Calculated properties

## MgNi3 (P-4m2, no. 115), neutral magnesium antisite on the nickel site (Mg_Ni) (16-fold site), supercell size: 24 atoms, chemical potential limit: Mg-rich
r2SCAN results
defect formation energy: -1.32 eV

## SnPtS3Te (Cm), P substituting for Te (site 1 of 2), 1 in 4
r2SCAN+D3(BJ) results
cell parameter a: 24.92 angstrom
lattice parameter b: 3.615 angstrom
c lattice constant: 6.386 angstrom
mean dopant-site bond length (CN = 3): 2.402 angstrom
relative change in mean atomic volume: -2.349 %

## Rb2ZrBr6, slab model of the (111) surface, roughly 12 angstroms thick, using the ordered phase's crystallographic axes, outermost rubidium atoms replaced by thallium
HISS results
computed VBM–CBM gap: 4.37 eV

## Cu2HfS3 (P21/m)
r2SCAN+D3(BJ) results
average volume per atom: 18.5 Å3/atom

## BaAg5Zn2 (Immm), (010) surface, 11.4 Å film
r2SCAN results
workfunction: 3.55 eV

## Na2Li2SrP2(11-20) (R-3m, no. 166), film thickness 6.6 Å
HSE06 results
computed VBM–CBM gap: 1.26 eV

## Pb3Sn2Se5(11-20) (R-3m, no. 166), film thickness 6.4 Å
r2SCAN results
conduction band minimum below the vacuum level: 4.20 eV

## Ti3WRu4(11-20) (R-3m, no. 166), film thickness 10.8 Å
r2SCAN+SOC results
electronic DOS in a window of about ±0.2 eV centered on the Fermi energy: 0.567 states/eV per atom

## W2Mo2S5Te3 (P3m1, no. 156)
PBEsol0 results
computed widest DOS gap near the Fermi level EF: 0.766 eV
computed occupied-unoccupied gap: 0.766 eV

## ZrWN2 (P-6m2, no. 187), titanium replacing zirconium (Ti_Zr), site fraction 1/8
PBEsol results
substitutional energy: -0.29 eV

## Sb6S4Te5 (C2/m, no. 12), 2D sheet, 2-layer
HISS+SOC results
computed Eg^dir: 0.849 eV

## ordered Hg0.5Zn0.5S(010) (Pmc21, no. 26), film thickness 6.9 Å
r2SCAN+D3(BJ)-ATM results
ionization potential: 5.90 eV

## Ni2AgSn, slab model of the (100) surface, ~9 Å thick ({0001} of the parent hexagonal lattice), outermost Sn replaced by Bi
WC results
computed VBM–CBM gap: 0.00 eV

## BaSr2InGaSn2 (Imm2, no. 44)
PBEsol results
electronic DOS in a window of about ±0.4 eV centered on the Fermi energy: 0.384 states/eV per atom
mixing enthalpy with respect to Imm2 Ba3InGaSn2 and Imm2 Sr3InGaSn2: 11.77 meV/atom

## Ti2MnTe6, neutral manganese antisite on the tellurium site (Mn_Te) (next to 2 Mn and 1 Ti) in a sheet, supercell size: 27 atoms, reference: pure elements
PBEsol results
remark: doubtful: a label or description may not fit the structure that was computed
defect formation energy: 2.69 eV

## RbAuCdS2 (Pcca, no. 54)
r2SCAN results
computed Eg^dir: 2.757 eV

## BaCaPb(101) (P4/nmm, no. 129), film thickness 8.9 Å
r2SCAN results
avg. NN distance rNN: 3.299 angstrom
film thickness (nucleus to nucleus): 8.273 angstrom
smallest interatomic separation: 3.107 angstrom

## Y4As3Te (Pmmm), neutral Y vacancy (site 2 of 3), 32-atom cell
SOGGA results
electronic DOS in a window of about ±0.4 eV centered on the Fermi energy: 0.199 states/eV per atom

## KSbF6(001) (Fm-3m, no. 225), film thickness 9.0 Å
HSE06@PBE results
computed VBM–CBM gap: 7.89 eV

## Pd3Au8 (C2/m, no. 12), neutral gold interstitial (Au_i), periodic cell with 33 atoms
r2SCAN+D3(BJ)-ATM results
electronic DOS in a window of about ±0.4 eV centered on the Fermi energy: 0.308 states/eV per atom

## Ga5AlPSb5 (P1, no. 1), neutral aluminum antisite on the antimony site (Al_Sb) (site 3 of 5), supercell size: 24 atoms, reference: pure elements
r2SCAN+SOC results
defect formation energy: 1.82 eV

## CuZnTe2 (P3m1, no. 156)
r2SCAN results
electronic DOS in a window of about ±0.2 eV centered on the Fermi energy: 0.479 states/eV per atom
Fermi velocity averaged over the Fermi surface: 4.747 10⁵ m/s

## Ru3NiAl4 (I4/mmm, no. 139), platinum replacing nickel (Pt_Ni), site fraction 1/4
PET-OMat-S (machine-learned potential) results
substitutional energy: -0.98 eV

## CaCu2O2 (I41/amd, no. 141), cobalt replacing copper (Co_Cu), Co doping level: 12.5%
r2SCAN results
remark: doubtful
computed widest DOS gap near the Fermi level EF: 1.332 eV
computed occupied-unoccupied gap: 1.332 eV